DFT results

With r2SCAN+rVV10, we obtain for the reaction O-H* + SnBr4 → O-SnBr3* + HBr (first ligand exchange) on hydroxylated beta-Ga2O3 (010) surface with 5.8 terminal and 5.8 bridging OH groups per square nanometre (surface cell area 1.37 nm²) (remark: this method missed its lab check on barriers; a higher saddle may lie on the way; a lower path may exist; the path ends above the lowest product, and the step's own rise may be far lower) an overall barrier (largest rise from any state to a later one, desorption included) of 1.68 eV.
With RPBE on rescaled rev-vdW-DF2 geometries, we obtain for penetration of atomic sulfur into the silicon-terminated (021) surface of ZrSi2 (axes c < a < b, 1.6 S atoms/nm², from the most stable surface site to the most stable site within 2.58 Å below the surface) (remark: not checked against measurements) an overall barrier (without zero-point energy) of 4.76 eV.
With r2SCAN+rVV10, we obtain for the etch step *W + *NH2 + HF(g) → *W-F + NH3(g) (HF turning NH2 into NH3; once the site has reacted with 2 HF) on bare tetragonal W2N(001), of the β-Mo2N type (surface unit cell of 1.46 nm²) (remark: not checked against measurements; a better way to the gas may need less; a higher saddle may lie on the way; the surface is metastable, as it has a lower form) an overall barrier (largest rise from any state to a later one, desorption included) of 1.96 eV.
Calculations on the reaction O-H* + O-Zr(C5H5)(NMe2)2* → (O)2Zr(C5H5)(NMe2)* + HNMe2 (later ligand exchange; following O-H* + ZrCp(NMe2)3 → O-Zr(C5H5)(NMe2)2* + HNMe2; the grafted Zr is bonded to two O of the surface) on amorphous InGaZnO4 with 6.9 OH per nm² (1.16 nm² cell) with r2SCAN+rVV10 (remark: this method missed its lab check on barriers; a higher saddle may lie on the way; may be largely strain; one patch of a glass that a learned potential made; the path ends above the lowest product, and the step's own rise may be far lower) yield an overall barrier (largest rise from any state to a later one, desorption included) of 1.56 eV.
Calculations on outward diffusion of C at the Si/Ti-terminated C54-TiSi2(131) surface (axes a < b < c, 1.4 C atoms/nm², from its most stable site 2.15 to 4.3 Å deep to that up to 2.15 Å deep) with BEEF-vdW on rescaled rev-vdW-DF2 geometries (remark: not checked against measurements) yield an overall barrier (without zero-point energy) of 0.60 eV.
With HSE06-D3(BJ)//r2SCAN+rVV10, we obtain for the reaction O-Y(C5H5)2* + H2O → O-Y(C5H5)(OH)* + CpH (co-reactant's ligand exchange; following O-H* + YCp3 → O-Y(C5H5)2* + CpH; the grafted Y is bonded to one O and one OH of the surface) on hydroxylated α-cristobalite SiO2(101) (single silanols, 4.9 OH/nm²) (1.63 nm² surface cell) (remark: r2SCAN+rVV10 missed its lab check on barriers; the path ends above the lowest product, and the step's own rise may be far lower) an overall barrier (largest rise from any state to a later one, desorption included) of 1.79 eV.
With HSE06-D3(BJ)//r2SCAN+rVV10, we obtain for the ligand transfer F* + BCl3 → Cl* + BFCl2, which hands Cl to a top Sc atom (originally bonded to 5 F; already with 1 Cl in place of as many F) on fivefold-coordinated site on ScF3(100) (surface unit cell of 1.62 nm²) (remark: r2SCAN+rVV10 missed its lab check on barriers; a higher saddle may lie on the way; a lower path may exist; other bonds change too; the barrier may be largely the molecule's release from another site; the product has a lower form; the saddle covers only part of the step; the saddle may be that of another motion) an overall barrier (largest rise from any state to a later one, desorption included) of 1.47 eV.
With RPBE//r2SCAN+rVV10, we obtain for the ligand transfer Cl* + Sn(acac)2 → acac* + SnCl(acac), which hands acac to a top Mg atom (originally bonded to 5 Cl) on MgCl2(10-14) facet (surface unit cell of 1.56 nm²) (remark: r2SCAN+rVV10 missed its lab check on barriers; a lower path may exist; a more strongly bound state lies off this path) an overall barrier (largest rise from any state to a later one, desorption included) of 0.80 eV.
With RPBE on rescaled rev-vdW-DF2 geometries, we obtain for C diffusing outward at the W(100) surface (initial state: most stable subsurface site down to 2.15 Å, final state: most stable surface site, 1.2 C atoms nm⁻²) (remark: the same calculation in rev-vdW-DF2 missed its lab check) an overall barrier (without zero-point energy) of 0.63 eV.
With RPBE//r2SCAN+rVV10, we obtain for the etch step (*C)3CH + OH(g) → (*C)3C• + H2O(g) (OH• taking H) on diamond(111) fully terminated by H, one per top-layer C atom (surface unit cell of 0.88 nm²) (remark: r2SCAN+rVV10 missed its lab check on barriers; no saddle was found; semilocal DFT tends to lower or remove radicals' barriers) an overall barrier (largest rise from any state to a later one, desorption included) of 0.06 eV.
With RPBE//r2SCAN+rVV10, we obtain for the reaction O-H* + Hf(NMe2)4 → O-Hf(NMe2)3* + HNMe2 (first ligand exchange) on hydroxylated m-HfO2(-111) slab carrying 2.3 terminal OH, 2.3 bridging OH and 2.3 H2O per square nanometre (1.31 nm² surface cell) (remark: r2SCAN+rVV10 missed its lab check on barriers; a barrierless path may exist; the path ends above the lowest product, and the step's own rise may be far lower) an overall barrier (largest rise from any state to a later one, desorption included) of 2.58 eV.
With HSE06-D3(BJ)//r2SCAN+rVV10 with a ωB97M-V cluster correction, we obtain for the etch step (*Si)2(*SiH)Si• + XeF2(g) → (*Si)2(*SiH)SiF + XeF(g) (the dangling bond taking F from XeF2) on Si(100)-(2×1), with one H on each dimer atom (1.18 nm² cell) (remark: r2SCAN+rVV10 missed its lab check on barriers; no saddle was found; other bonds change too; semilocal DFT tends to lower or remove radicals' barriers) an overall barrier (largest rise from any state to a later one, desorption included) of 3.22 eV.
Calculations on the reaction O-H* + Ti(OiPr)4 → O-Ti(OiPr)3* + iPrOH (first ligand exchange) on hydroxylated wurtzite ZnO(10-10), with 3.0 terminal OH, 3.0 bridging OH and 3.0 H2O per nm² (1.34 nm² cell) with RPBE//r2SCAN+rVV10 (remark: r2SCAN+rVV10 missed its lab check on barriers; the path ends above the lowest product, and the step's own rise may be far lower) yield an overall barrier (largest rise from any state to a later one, desorption included) of 1.59 eV.
With BEEF-vdW on rescaled rev-vdW-DF2 geometries, we obtain for penetration of atomic hydrogen into the aluminum-terminated (100) surface of NiAl (1.5 H/nm², most stable site at depth ≤ 2.15 Å → most stable site at 2.15–4.3 Å depth) (remark: not checked against measurements) an overall barrier (without zero-point energy) of 0.41 eV.
With r2SCAN+rVV10, we obtain for the reaction O-H* + Hf(NEtMe)4 → O-Hf(NEtMe)3* + HNEtMe (first ligand exchange) on hydroxylated ZrO2(-111) (monoclinic) with 2.3 terminal OH, 2.3 bridging OH and 2.3 H2O per square nanometre (surface cell area 1.33 nm²) (remark: this method missed its lab check on barriers; a higher saddle may lie on the way; the path ends above the lowest product, and the step's own rise may be far lower; the saddle covers only a later part of the step) an overall barrier (largest rise from any state to a later one, desorption included) of 0.57 eV.
With rev-vdW-DF2//r2SCAN+rVV10, we obtain for the ligand transfer F* + Zn(CH3)2 → CH3* + ZnF(CH3), which hands CH3 to a top Al atom (originally bonded to 2 O and 2 F) on amorphous Al2O3 (7.2 F nm⁻²) (surface unit cell of 1.11 nm²) (remark: r2SCAN+rVV10 missed its lab check on barriers; a more strongly bound state lies off this path; one patch of a glass that a learned potential made; the surface is metastable, as it has a lower form) an overall barrier (largest rise from any state to a later one, desorption included) of 1.42 eV.